Calculations on an intermetallic OsInGa(111) slab (Fdd2) with r²SCAN+rVV10 (remark: may be polar) yield a γ_surf of 1.50 J m-2.
With r²SCAN, we obtain for a dilute Cu solute in Ti2WC2N (P63/mmc) a solution energy of Cu of 2.06 eV, a solution energy of Cu referenced to its chemical potential at saturation of 2.06 eV, a Cu impurity relaxation volume Ω_rel of 0.0 Å3 and a ΔH_sol(saturation) − ΔH_sol(elemental reference) of 0.00 eV.